Q: What does r²SCAN give for an O atom (neighbours Ga at 1.82 Å (which has 4 O), Ga at 1.86 Å (3 O), Zn at 1.95 Å (3 O); 2.93 Å from the defect) at an O vacancy (charge 0; the missing O was bonded to 3 Ga; nearest metals Ga at 1.4 Å, Ga at 1.6 Å, Ga at 2.6 Å, Ga at 3.3 Å and Ga at 3.3 Å) in amorphous ternary oxide containing gallium and zinc in a mole ratio of 5 to 1 (remark: such values missed their lab check; a learned potential made the glass; includes a lasting rearrangement of the glass)?
A: The C_Q (e²qQ/h) of ¹⁷O is 5.75 MHz and the asymmetry parameter of the nuclear quadrupole interaction is 0.38.